compound	space group	functional	volume-normalised absorption cross-section of a small spherical particle in water over 400–700 nm [μm²/μm³]	volume-normalised absorption cross-section of a small spherical particle in water over 700–1350 nm [μm²/μm³]
orthorhombic CaAgSi₂	Pnma, #62	r²SCAN	13	7.7